Formula	Space group	Case	Theory	Conduction band minimum below the vacuum level [eV]
InAlSe2	C2/c, no. 15	(001)-oriented surface, t_film = 7.4 Å	TASK	2.67